{"formula": "Mo2WS5Te", "sg": "No. 8", "xc": "r²SCAN+D3(BJ)", "length of lattice vector a [angstrom]": 13.02, "b-axis length [angstrom]": 3.229, "unit-cell parameter c [angstrom]": 9.918, "density [g/cm3]": 6.325, "average nearest-neighbor distance [angstrom]": 2.432, "lattice angle β of the conventional cell [degrees]": 123.3}
{"formula": "ordered In0.25Ga0.75", "sg": "No. 139", "xc": "PET-OMat-S (machine-learned potential)", "K0 [GPa]": 44}
{"formula": "AgSbS2", "sg": "P2/c", "xc": "HSE06", "shortest interatomic distance d_min [angstrom]": 2.443}
{"formula": "ZrScP2", "sg": "No. 123", "case": "(110) surface plane, 7.9 Å thick film", "xc": "PBEsol", "density of states within about 0.2 eV of the Fermi energy [states/eV per atom]": 0.286}
{"formula": "HgCdMg2Se4", "sg": "No. 8", "case": "(010) surface plane, 10.7 Å thick film", "xc": "LDA", "electron affinity χ [eV]": 4.59}
{"formula": "SnTi3", "sg": "No. 221", "xc": "rMS-RPBEl", "density of states within about 0.4 eV of the Fermi energy [states/eV per atom]": 1.393}
{"formula": "In2AgMnS4", "sg": "No. 121", "xc": "PBEsol", "cell volume per atom [Å3/atom]": 23.5}
{"formula": "OsK2RbO4", "sg": "No. 119", "case": "(100) surface plane, 6.3 Å thick film", "xc": "WC", "remark": "doubtful: it includes the strain energy of another functional's geometry", "surface energy γ [J/m2]": 0.45}